| formula | space group | system | method | remark | ⁷³Ge principal hyperfine coupling constant of smallest magnitude [MHz] | ⁷³Ge principal hyperfine coupling constant of intermediate magnitude [MHz] | germanium-73 hyperfine interaction along the principal axis of strongest coupling [MHz] |
|---|---|---|---|---|---|---|---|
| diamond-cubic Ge | Fd-3m | interstitial Co, at the measured lattice, charge +1, spin 1, about Td symmetry, nucleus: Ge with 4 Ge at 2.45 to 2.49 Å and 1 Co at 2.53 Å, 2.53 Å from the atom with the most spin, mean of 4 alike | HSE06 | the isotropic part lacks core polarization | -1.28 | -2.49 | -2.49 |